Simulation summary

the reaction CH3CH2I* → CH3CHI* + H* on Ru(0001) precovered with 9.8 O per nm², 1.02 nm² cell / r2SCAN+rVV10//rev-vdW-DF2 (remark: the same calculation in rev-vdW-DF2 missed its lab check on clean surfaces' barriers; the layer rearranges into a higher form than its reference, and a lower one may exist; the clean surface's value is doubtful) / transition-state destabilisation relative to the clean surface, both energies referenced to the gas (positive = less stable) 1.38 eV
Cp2MoH2(ads) → CpMoH2(ads) + Cp(ads) on Mo(110) with 6.8 O/nm² preadsorbed, surface cell area 1.75 nm² / optB88-vdW//rev-vdW-DF2 (remark: the same calculation in rev-vdW-DF2 missed its lab check on clean surfaces' barriers; the clean surface was searched harder than the layer) / transition-state destabilisation relative to the clean surface, both energies referenced to the gas (positive = less stable) 0.67 eV